First-principles data

We ran r2SCAN+D3(BJ) on Rb2PdF6 [P-3m1] and found that its formation energy is -2.36 eV per atom.

When BaCu2AlS4 [I-42m] is calculated with DFT-r2SCAN, the formation energy is -1.14 eV per atom.

When HfCuIn [P6_3/mmc] is calculated with DFT-r2SCAN, the formation energy is -0.18 eV per atom.

Experimentally, IrO2 (P42/mnm) has a formation enthalpy of -241.5 kJ/mol (298 K). We ran DFT-PBEsol on IrO2 [P42/mnm] and found that its formation energy is -0.88 eV per atom.

We ran PET-MAD-S 1.6 (machine-learned potential) on CdHgSnGeAs4 [I-4] and found that its formation energy is -0.07 eV per atom.

We ran DFT (LDA) on Rb2LaBiTe3S [Pm] and found that its formation energy is -1.13 eV per atom.

We ran DFT-PBEsol on ScRhAu2 [I4/mmm] and found that its formation energy is -0.66 eV per atom.

We ran DFT-r2SCAN on Ga4PAs3 [R3m] and found that its formation energy is -0.47 eV per atom.

When BAl4As4Sb [I-4m2] is calculated with MS-PBEl, the formation energy is -0.22 eV per atom.

Experiment gives CaAl2Si2O8 (P-1) a formation enthalpy of -4227.9 kJ/mol (298 K). We ran DFT-r2SCAN on CaAl2Si2O8 [P-3] and found that its formation energy is -3.25 eV per atom.

We ran DFT (LDA) on MgHgS2 [P3m1] and found that its formation energy is -0.88 eV per atom.

When CrRh2Sn [I4/mmm] is calculated with SevenNet-0 (machine-learned potential), the formation energy is -0.34 eV per atom.